| Crystal | Symmetry | Case | Theory | Density of states within about 0.4 eV of the Fermi level [states/eV per atom] |
|---|---|---|---|---|
| Ti2Rh | I4/mmm | In substitutional on Rh, 20% In substitution | mBEEF | 0.633 |
| Hf2Nb2TiC5 | R3m | Zr substitutional on Ti, site fraction 1/4 | DFT-PBEsol | 0.286 |